DFT results

Formula, Theory, Remark, Result
TaSe3 homobilayer, r²SCAN+rVV10, -, out-of-plane interlayer force constant per unit area 64.2 GPa/nm; shear stiffness 16.3 GPa/nm; vdW gap between facing atomic planes 1.27 angstrom
Sb2Te2Se homobilayer, r²SCAN+rVV10, -, out-of-plane interlayer force constant per unit area 36.8 GPa/nm; shear stiffness 15.7 GPa/nm; vdW gap between facing atomic planes 3.12 angstrom
VSe2Br2 homobilayer, r²SCAN+rVV10, -, out-of-plane interlayer force constant per unit area 43.0 GPa/nm; shear stiffness 10.6 GPa/nm; vdW gap between facing atomic planes 2.46 angstrom
bilayer SnCPH3O3, r²SCAN+rVV10, this method failed a lab check: normal stiffness, out-of-plane interlayer force constant per unit area 36.2 GPa/nm
HfNbS4 homobilayer, r²SCAN+rVV10, -, out-of-plane interlayer force constant per unit area 71.3 GPa/nm; shear stiffness 21.3 GPa/nm; vdW gap between facing atomic planes 2.93 angstrom
V2CS2 homobilayer, r²SCAN+rVV10, -, out-of-plane interlayer force constant per unit area 78.6 GPa/nm; shear stiffness 24.5 GPa/nm; vdW gap between facing atomic planes 3.13 angstrom
bilayer CaMgP2Se6, r²SCAN+rVV10, -, out-of-plane interlayer force constant per unit area 40.3 GPa/nm; shear stiffness 12.3 GPa/nm; vdW gap between facing atomic planes 3.30 angstrom
TiBr2 homobilayer, r²SCAN+rVV10, this method failed a lab check: normal stiffness, out-of-plane interlayer force constant per unit area 42.5 GPa/nm